Computed values

| Formula | Space group | System | Functional | DOS near EF (about ±0.4 eV) [states/eV per atom] |
|---|---|---|---|---|
| intermetallic SrCa2Pd2 | P4/mbm, no. 127 | - | r2SCAN meta-GGA | 0.408 |
| platinum palladium nickel silicide PtPdNi2Si2 | P4mm, no. 99 | Si_Pt^{0} center, 24-atom supercell | rVV10 | 0.321 |
| Pd5Al3 | P63/mcm | neutral Pd vacancy (15-fold site), 32-atom cell | r2SCAN meta-GGA | 0.321 |
| intermetallic MoNiAl10 | R-3, no. 148 | Mn_Ni center, substituted fraction x = 1/4 | vdW-DF | 0.468 |
| intermetallic Ta5W3 | P4/mmm, no. 123 | - | HSE06 hybrid DFT | 0.760 |
| In2Se | P63/mmc | Pb substituting for In, 1 in 16 | TM | 0.378 |
| Sn2Si6C5Ge3 | Pm, no. 6 | - | mBEEF | 0.149 |
| intermetallic TiCo4Al5 | P4/mmm, no. 123 | - | HSE06 hybrid DFT | 0.262 |